First-principles data

According to HSE06 on r2SCAN geometries, an O atom (bonded to 3 In at 2.04 to 2.15 Å) in amorphous InZnO_x (In/Zn = 2/1) (defect-free, quenched sample 1) (remark: such values missed their lab check; a learned potential made the glass) has a ¹⁷O quadrupole coupling C_Q (eQV_zz/h) of 4.89 MHz.